{"compound": "YCu₂Sn₂", "space_group": "P4/nmm, #129", "method": "r²SCAN", "average Bader volume of Y [Å³]": 17.6, "average Bader volume of Cu [Å³]": 16.9, "average Bader volume of Sn [Å³]": 24.9}
{"compound": "Zr4PtAu3", "space_group": "Cm", "method": "r²SCAN", "average Bader charge of Zr [e]": 1.75, "average Bader charge of Pt [e]": -1.92, "average Bader charge of Au [e]": -1.69}
{"compound": "NaGaH₄ (sodium tetrahydridogallate)", "space_group": "Cmcm, #63", "method": "HSE06", "calculated min. direct gap [eV]": 6.22, "calculated band gap in the presence of spin-orbit coupling [eV]": 5.93}
{"compound": "Na₃UGe₂Te₆", "space_group": "C2/m, #12", "method": "r2SCAN+rVV10", "average Bader charge of Na [e]": 0.85, "average Bader charge of U [e]": 1.75, "average Bader charge of Ge [e]": 0.54, "average Bader charge of Te [e]": -0.89}
{"compound": "TiTaRh₆", "space_group": "P4/mmm, #123", "method": "r²SCAN", "unscreened Drude plasma energy [eV]": 5.87, "lowest volume plasmon energy E_p [eV]": 9.83, "fraction of incident sunlight absorbed by an opaque specimen [%]": 36, "visible transmittance T_vis at a film thickness of 10 nm [%]": 10, "spectral width of the indefinite-permittivity range [eV]": 0.00, "absorptive part ε_2 of the interband dielectric function averaged from 800 to 2500 nm": 36}
{"compound": "Ra4CaSe5", "space_group": "R-3m", "method": "r2SCAN+rVV10", "average Bader volume of Ra [Å³]": 32.7, "average Bader volume of Ca [Å³]": 15.5, "average Bader volume of Se [Å³]": 43.7}
{"compound": "FrInSe", "space_group": "Cmcm, #63", "method": "r2SCAN+rVV10", "nearest-neighbour bond length d(In–Se) [angstrom]": 2.76, "nearest-neighbour bond length d(Fr–Se) [angstrom]": 3.62}
{"compound": "CaLaNS", "space_group": "R3m, #160", "method": "r²SCAN", "formation energy from the elements [eV/atom]": -1.93}